Calculated properties

* Cu3AgPb2Te6 (space group P1): AM05 D(E) averaged from about 0.4 eV below to about 0.4 eV above EF 0.523 states/eV per atom
* GeO2, (001) film, about 10 Å thick, with S for the outermost O: hybrid DFT (HSE06) ionization potential (IP) 7.99 eV
* Mg2ScTiRh2Pt2 (space group P-42m): AM05 D(E) averaged from about 0.4 eV below to about 0.4 eV above EF 0.564 states/eV per atom
* Hg3Zn3S2Se4 (space group P3m1), neutral S vacancy (next to 4 Hg), 48-atom cell: hybrid DFT (HSE06) avg. 1NN radial relaxation around the defect (+ outward, − inward) -0.213 Å, maximum change in position of a host atom 1.647 Å
* PtMgAs (space group F-43m, no. 216): DFT (LDA) (remark: doubtful: it includes the strain energy of another functional's geometry) formation energy from the elements -0.56 eV/atom
* Co2Hf3Si4 (space group C2/m): DFT (r2SCAN) D(E) averaged from about 0.4 eV below to about 0.4 eV above EF 0.523 states/eV per atom
* Ga5Mg2 (space group I4/mmm, no. 139): DFT (PBEsol) unit-cell parameter a 8.527 Å, lattice parameter c 7.103 Å; vs lab value: a = 8.627, c = 7.111 Å (Ga5Mg2 type, tI28)
* BiSn5Sb4 (space group I4/mmm, no. 139): PET-OMat-S (machine-learned potential) formation energy from the elements 0.02 eV/atom
* NbO (space group Pm-3m, no. 221), As replacing Nb, 1 in every 12 substituted: DFT (r2SCAN) substitution energy E_sub 2.79 eV
* PbMgSe2 (space group R3m, no. 160), (11-20)-oriented surface, t_film = 10.0 Å: r2SCAN+rVV10 conduction band minimum below the vacuum level 3.01 eV
* SiSn (space group P6_3mc, no. 186), (11-20)-oriented surface, H-terminated 8.4 Å slab: hybrid DFT (HSE06) conduction band minimum below the vacuum level 3.01 eV
* In6N3PAs2 (space group P31m, no. 157), (10-10)-oriented surface, t_film = 11.5 Å: hybrid DFT (HSE06) calculated band gap 0.33 eV